Simulation summary

VSc4C4 (#12) was studied in r2SCAN, where its bulk modulus equals 137 GPa.

Pt23Ti3Mg2 (#47) was studied in r2SCAN, where its bulk modulus equals 244 GPa.